| Crystal | Space group | System | Theory | Calculated band gap [eV] |
|---|---|---|---|---|
| Li1 P1 S3(110) | #12 | 16.9 Å thick layer | PBE0@PBE | 3.84 |